3C-SiC [F-43m], (110) slab, film thickness: 4.7 Å, termination: H; PBE0@PBE; calculated band-gap energy: 4.41 eV; vs expt.: bulk SiC (3C, F-43m): band gap 2.2 eV (298 K)
ordered In0.5Ga0.5Sb [P3m1]; MACE-MPA-0 (machine-learned potential); ΔH_f: -0.13 eV per atom
TaAsBr, sheet; DFT (PBE) (remark: doubtful); electron work function: 3.91 eV
NdYTa2O8 [P2]; DFT (PBEsol); ΔH_f: -3.32 eV per atom
HfZrTi4N6 [C2/m], (100) slab, film thickness 4.6 Å; r2SCAN meta-GGA; calculated band-gap energy: 0.00 eV
AlOF [Pmmn], sheet, 3-layer slab; PBE0@PBE; calculated band-gap energy: 8.11 eV
Al2GeSiO7 [Cm]; r2SCAN meta-GGA; atomic volume: 10.4 Å3/atom
ThPd2Si2, (100) film, about 10 Å thick, with Mn for the outermost Pd; DFT-LDA; calculated band-gap energy: 0.00 eV
GeP3 [R-3m], (10-11) slab, film thickness 10.3 Å; DFT (PBE) (remark: doubtful: it includes the strain energy of another functional's geometry); surface energy σ: 0.49 J/m²
Ga10P8SbAs [Pm]; MACE-MPA-0 (machine-learned potential); Hill shear modulus: 38.27 GPa; Young's modulus E in the Hill approximation: 97.96 GPa; maximum zone-centre phonon frequency ω_max of the modelled cell: 356.8 cm-1; mixing energy relative to Ga5P4As and Ga5P4Sb in the R3m structure: 0.789 meV per atom; ν (Hill average): 0.280; empirically estimated Vickers hardness: 5.779 GPa
In2O3 [C2/m], (100) slab, film thickness 17.4 Å; HSE06@PBE; calculated band-gap energy: 2.11 eV; vs expt.: In2O3 (Ia-3): optical gap 3.75 eV (undoped)
ordered InP0.5As0.5 [R-3m], (11-20) slab, film thickness 9.8 Å; MS2; electronic density of states near the Fermi level (within about 0.2 eV): 0.512 states/eV per atom